Compound	Symmetry	Case	Method	Computed band gap [eV]
CdHgS2	R3m, #160	-	HSE06	1.0
SbScSe3	P21/m, #11	uniaxial strain ∥ [100]: +2%	DD-RSH-CAM	1.2
Br6CaInNaSr	R3, #146	fixed NaCaCdInBr6 cell	HSE06	3.9
CdSeTe4Zn4	R3m, #160	-	HISS	1.6